We ran r2SCAN on HSE06 geometries on Al on Si's site next to interstitial Cu in α-quartz SiO2 [P3221] (charge +1, spin 1/2, about C1 symmetry, nucleus: O with 2 Si at 1.63 to 1.64 Å, 2.62 Å from the atom with the most spin) (remark: in a test radical the isotropic part was over 25% off the all-electron value) and found that its ¹⁷O hyperfine coupling (A$_{xx}$ + A$_{yy}$ + A$_{zz}$)/3 is -14.4 MHz and its b(¹⁷O) in A∥ = a + 2b is -3.53 MHz. We ran DFT-HSE06 on a N-for-O substitution paired with H in an interstitial position in monoclinic HfO$_{2}$ (charge +1, spin 1/2, on the O site with 3 Hf at a mean 2.08 Å, about C1 symmetry, nucleus: O with 4 Hf at 2.15 to 2.29 Å, 2.57 Å from the atom with the most spin) (remark: this charge is never the stable one) and found that its ¹⁷O hyperfine coupling (A$_{xx}$ + A$_{yy}$ + A$_{zz}$)/3 is -8.36 MHz, its b(¹⁷O) in A∥ = a + 2b is -6.39 MHz, its nuclear quadrupole coupling constant of ¹⁷O is -0.45 MHz, its quadrupole asymmetry parameter is 0.69, its net unpaired spin inside the atomic Voronoi polyhedron is 0.035 electrons and its atomic s spin population ρ$_{s}$ (PAW sphere) is 0.001 electrons. We ran r2SCAN on HSE06 geometries on a vacancy of Al in alpha-Al2O3 [R-3c] (charge +1, spin 1, about C1 symmetry, nucleus: O with 1 O at 1.48 Å and 2 Al at 1.99 to 2.10 Å, 2.7 Å from the atom with the most spin) (remark: the state is in doubt; in a test radical the isotropic part was over 25% off the all-electron value) and found that its ¹⁷O hyperfine coupling (A$_{xx}$ + A$_{yy}$ + A$_{zz}$)/3 is -6.83 MHz and its b(¹⁷O) in A∥ = a + 2b is -5.67 MHz.